[PET-OMat-S (machine-learned potential)] bcc Fe [Im-3m], neutral C interstitial, 32-atom cell, from the pure elements: formation energy = 0.83 eV
[PBEsol] MgCu2O3 [Pmmn], (100) surface, 8.0 Å film: mean distance to the closest neighbouring atom = 1.885 Å, extent of the slab's atomic coordinates along the surface normal = 6.174 Å, minimum nearest-neighbour distance = 1.811 Å
[PBE] lead tin sulfide (PbSnS₂), free-standing 2D crystal (remark: doubtful): CBM depth below vacuum = 2.65 eV
[PET-OMat-S (machine-learned potential)] indium gallium aluminum nitride (InGaAlN₃) [#4]: atomic volume = 12.6 A^3/atom
[MS2] Ru-Ir-Ga-Al compound RuIrGaAl [#99], (110) face, thickness t = 4.2 Å (remark: doubtful: it includes the strain energy of another functional's geometry): surface energy per unit area = 2.47 J/m2
[PBEsol] magnesium zinc oxide (Mg₂ZnO₃) [#164], (112̄0) face, thickness t = 9.0 Å: ionization energy = 4.81 eV
[PBE] Heusler MnCo₂Ge, (110) face, thickness t = 4.0 Å (remark: doubtful: it includes the strain energy of another functional's geometry): surface energy per unit area = 2.11 J/m2
[PBE+D3(BJ)] ZrSSe [#156], free-standing 2D crystal, thickness of 2 layers (remark: doubtful): CBM depth below vacuum = 5.20 eV
[MACE-MPA-0 (machine-learned potential)] ordered Cs₂Te₀.₅Se₂.₅ [#8]: formation energy per atom = -0.86 eV/atom
[PBE] Ti-Fe-Co compound TiFe₃Co₂ [#65] (remark: doubtful): lattice parameter a = 4.023 Å, b-axis lattice constant = 12.21 Å, c-axis length = 2.956 Å, theoretical density = 7.622 g/cm³, mean distance to the closest neighbouring atom = 2.474 Å, minimum nearest-neighbour distance = 2.463 Å
[PBEsol] ordered Ga₀.₅Al₀.₅ [#8]: lattice parameter a = 9.766 Å, b-axis lattice constant = 2.925 Å, c-axis length = 7.809 Å, theoretical density = 4.738 g/cm³, mean distance to the closest neighbouring atom = 2.835 Å, interaxial angle β in the conventional cell = 114.3 °
[HSE06@PBE] indium aluminum phosphide (InAl₂P₃), (010)-oriented slab, approximately 12 Å thick, {110} in cubic notation, with antimony replacing the outermost phosphorus: ionization energy = 4.79 eV
[PBEsol] ordered Sn₀.₂₅Ge₀.₃₇₅Si₀.₃₇₅ [#156], In atom occupying a Ge lattice site (InGe) (site 3 of 3), 1 of 12 replaced (remark: doubtful): total spin magnetic moment of the cell = 0.244 μ_B, maximum atom-resolved spin moment = 0.013 μ_B
[PBE] Ga₂SbBi [#160], (112̄0) face, thickness t = 4.5 Å: mean distance to the closest neighbouring atom = 2.682 Å, extent of the slab's atomic coordinates along the surface normal = 3.001 Å, minimum nearest-neighbour distance = 2.650 Å
[r2SCAN] Ta-W compound TaW [#65], (100) face, thickness t = 4.8 Å: mean distance to the closest neighbouring atom = 2.642 Å, extent of the slab's atomic coordinates along the surface normal = 2.860 Å, minimum nearest-neighbour distance = 2.616 Å
[PBE] BaSrO2 [P4/mmm], (110) surface, 8.2 Å film: CBM depth below vacuum = 1.20 eV